GeS2 (Fdd2) (under uniaxial strain of -0.8% in the [010] direction) was studied in PBEsol+D3, where its calculated minimum vertical band gap equals 2.422 eV.